DFT results

| Crystal | Symmetry | Functional | Density [g/cm³] | E_hull (compound itself excluded from the hull) [meV per atom] | Cohesive energy per atom [eV atom⁻¹] |
|---|---|---|---|---|---|
| tetragonal ThCuNSe | P4/nmm | r2SCAN+rVV10 | 9.06 | -21 | 5.97 |